crystal; space group; theory; result
orthorhombic HgTl2F4; Cmmm; r2SCAN; "electric field gradient (EFG) V_zz at thallium nuclei -9.84 ×10²¹ V/m²; EFG asymmetry parameter η at the Tl site 0.38"
monoclinic sodium heptafluoroniobate(V) (Na2NbF7); C2/c; r2SCAN; "electric field gradient (EFG) V_zz at sodium nuclei -0.75 ×10²¹ V/m²; EFG asymmetry parameter η at the Na site 0.96; magnitude of the Na quadrupole coupling constant 1.89 MHz; highest-frequency Na NQR line 1.08 MHz; electric field gradient (EFG) V_zz at niobium nuclei -5.86 ×10²¹ V/m²; EFG asymmetry parameter η at the Nb site 0.89"
orthorhombic AlV5C2; Immm; r2SCAN; "electric field gradient (EFG) V_zz at aluminum nuclei 2.32 ×10²¹ V/m²; EFG asymmetry parameter η at the Al site 0.07; magnitude of the Al quadrupole coupling constant 8.22 MHz; highest-frequency Al NQR line 2.46 MHz; electric field gradient (EFG) V_zz at carbon nuclei -0.10 ×10²¹ V/m²; EFG asymmetry parameter η at the C site 0.72"
monoclinic Li4O3H3Cl; P21/m; r2SCAN; "electric field gradient (EFG) V_zz at chlorine nuclei 1.18 ×10²¹ V/m²; EFG asymmetry parameter η at the Cl site 0.15; magnitude of the Cl quadrupole coupling constant 2.34 MHz; highest-frequency Cl NQR line 1.17 MHz"
monoclinic TiPdMnSe4; Cm; r2SCAN; "electric field gradient (EFG) V_zz at manganese nuclei -0.89 ×10²¹ V/m²; EFG asymmetry parameter η at the Mn site 0.06; magnitude of the Mn quadrupole coupling constant 7.06 MHz; highest-frequency Mn NQR line 2.12 MHz; electric field gradient (EFG) V_zz at titanium nuclei -2.71 ×10²¹ V/m²; EFG asymmetry parameter η at the Ti site 0.15"
monoclinic Sn3SrS4; Pm; r2SCAN+rVV10; "electric field gradient (EFG) V_zz at strontium nuclei 2.41 ×10²¹ V/m²; EFG asymmetry parameter η at the Sr site 0.13; magnitude of the Sr quadrupole coupling constant 17.8 MHz; highest-frequency Sr NQR line 2.96 MHz"
monoclinic YSbAs2; Pm; r2SCAN+rVV10; "electric field gradient (EFG) V_zz at yttrium nuclei 1.78 ×10²¹ V/m²; EFG asymmetry parameter η at the Y site 0.29; electric field gradient (EFG) V_zz at antimony nuclei -8.22 ×10²¹ V/m²; EFG asymmetry parameter η at the Sb site 0.24; magnitude of the Sb quadrupole coupling constant 108 MHz; highest-frequency Sb NQR line 32.0 MHz"
trigonal In6IrBa2; P-3m1; r2SCAN; "electric field gradient (EFG) V_zz at barium nuclei 0.63 ×10²¹ V/m²; EFG asymmetry parameter η at the Ba site 0.00; magnitude of the Ba quadrupole coupling constant 3.60 MHz; highest-frequency Ba NQR line 1.80 MHz; electric field gradient (EFG) V_zz at indium nuclei -15.8 ×10²¹ V/m²; EFG asymmetry parameter η at the In site 0.10"